DFT results

Compound & Space group & Functional & Result \\
\hline
RbInAs$_2$O$_7$ & P-1, #2 & r2SCAN & electrons per atom (filled shells, Rb 4p) 6.0; band centre from the valence band top (filled shells, Rb 4p) -7.88 eV; electrons per atom (filled shells, In 5s) 0.5; band centre from the valence band top (filled shells, In 5s) -5.31 eV; electrons per atom (filled shells, In 5p) 0.7; band centre from the valence band top (filled shells, In 5p) -3.66 eV \\
Lu$_6$Cu$_{23}$ & Fm-3m, #225 & r2SCAN & electrons per atom (filled shells, Lu 5d) 2.4; band centre from the Fermi level (filled shells, Lu 5d) -2.58 eV; electrons per atom (filled shells, Lu 4f) 14; band centre from the Fermi level (filled shells, Lu 4f) -4.96 eV; electrons per atom (filled shells, Cu 3d) 9.7; band centre from the Fermi level (filled shells, Cu 3d) -3.26 eV \\
cubic struvite analogue CsMgAsO$_4$·6H$_2$O & - & r2SCAN & electrons per atom (filled shells, As 4p) 1.2; band centre from the valence band top (filled shells, As 4p) -3.67 eV; electrons per atom (filled shells, O 2p) 5.1; band centre from the valence band top (filled shells, O 2p) -2.57 eV \\
ordered Sr$_{0.5}$Ca$_{0.5}$Au & P4/mmm, #123 & r2SCAN & states at the Fermi level 0.66 per eV per atom \\
Na$_2$Cd$_2$F$_7$ & Cmmm, #65 & r2SCAN & mean Bader charge (Na) 0.92 e; mean Bader charge (Cd) 1.57 e; mean Bader charge (F) -0.71 e \\
K$_3$P$_6$N$_{11}$ & P4$_1$32, #213 & r2SCAN & formation energy -0.77 eV/atom \\
Ag$_2$Au$_7$Ga$_2$ & Immm, #71 & r2SCAN & calculated band gap with spin-orbit coupling 0.00 eV \\
Nd4N2S3 & C2/m & r2SCAN & nearest neighbours (Nd–N) 2.24 Å; nearest neighbours (Nd–S) 2.83 Å \\
LiEuLuS$_3$ & C2/m, #12 & HSE06 & calculated least direct gap 0.97 eV \\
Rb$_2$UPuO$_6$ & Fm-3m, #225 & r2SCAN & formation energy -3.01 eV/atom \\
La7Y2 & P-31m & r2SCAN & bulk modulus 24 GPa \\
Nb$_2$S & C2/m, #12 & r2SCAN & volume 17.7 Å³/atom \\